Simulation summary

With MS2, we obtain for AlP (aluminium phosphide) (P-6m2, no. 187) (remark: doubtful: it includes the strain energy of another functional's geometry) an energy relative to the wurtzite structure of 610.8 meV/atom.
With PBE+D3(BJ), we obtain for zinc blende cadmium(II) sulfide an energy relative to the wurtzite structure of 1.02 meV/atom.
Calculations on InN (indium(III) nitride) (P6₃/mmc, no. 194) with PET-OMAD-S (machine-learned potential) yield an energy relative to the wurtzite structure of 333.0 meV/atom.
Calculations on AlN (aluminum nitride) (Fm-3m, no. 225) with rSCAN yield an energy relative to the wurtzite structure of 176.7 meV/atom.
With DFT-PBEsol, we obtain for BN (Fm-3m) (remark: doubtful: it includes the strain energy of another functional's geometry) an energy relative to the wurtzite structure of 1667 meV/atom.
Calculations on GaN (P-6m2) with PET-OMat-S (machine-learned potential) yield an energy relative to the wurtzite structure of 906.0 meV/atom.
With rigid-ion Morse (force field), we obtain for rock salt zinc(II) oxide (Fm-3m, no. 225) an energy relative to the wurtzite structure of -57.01 meV/atom.
With DFT-PBEsol, we obtain for zinc blende gallium(III) phosphide an energy relative to the wurtzite structure of -8.13 meV/atom.